* AgAsS2 [#9]: DD-r²SCANH with spin-orbit coupling excess of the least direct gap over the band gap by DD-r2SCANH 0.41 eV
* Al2MgO4 spinel [#227]: DD-r²SCANH excess of the least direct gap over the band gap by DD-r2SCANH 0.01 eV
* NaSbO2 [Cc]: DD-r²SCANH with spin-orbit coupling excess of the least direct gap over the band gap by DD-r2SCANH 0.24 eV
* Al3GaCaON4 [#160]: DD-r²SCANH with spin-orbit coupling excess of the least direct gap over the band gap by DD-r2SCANH 0.00 eV
* AlSiPN4 [#11]: DD-r²SCANH excess of the least direct gap over the band gap by DD-r2SCANH 0.45 eV
* Ti2YLaO5S2 [#107]: DD-r²SCANH with spin-orbit coupling excess of the least direct gap over the band gap by DD-r2SCANH 0.00 eV
* ilmenite NbNaO3: DD-r²SCANH with spin-orbit coupling excess of the least direct gap over the band gap by DD-r2SCANH 0.00 eV